First-principles data

crystal, symmetry, system, method, result
rhombohedral Ca2Pd3Zn, R-3m, (01-15) slab, r2SCAN meta-GGA, specific surface energy 1.10 J/m2
trigonal Al3BC, P3m1, -, r2SCAN meta-GGA, TDDFT absorption depth at 30.4 nm 94.0 nm; TDDFT absorption depth at 58.4 nm 33.8 nm; TDDFT reflectance at 30.4 nm 0.37 %; TDDFT reflectance at 58.4 nm 8.6 %
hexagonal LiSrAsO4, P63, -, "r2SCAN, for one domain at 0 K", magnitude of the longitudinal piezoelectric coefficient d33 along c 1.5 pC/N
cubic Pb3MgS4, I-43m, -, r2SCAN meta-GGA, atomic volume 24.5 A^3/atom
Li2SiAs2, Fdd2, carriers: both, "HSE06 with spin-orbit coupling where it matters, averaged at 300 K, over all directions", HSE06 mean hole effective mass mh* 0.62 m₀
hexagonal HgSiO3, P63/m, -, r2SCAN0, atomic volume 18.3 A^3/atom
tetragonal Li2SrPbV2O8, P-4, start: r²SCAN, GW (G0W0 from r2SCAN), calculated energy gap 5.20 eV
orthorhombic W4NiOs5, Amm2, -, r2SCAN meta-GGA, formation energy 0.06 eV atom⁻¹